Computed values

## cubic Laves phase NbCo₂
rev-vdW-DF2 results
spin moment of Nb: 0.00 μB
spin moment of Co: 0.00 μB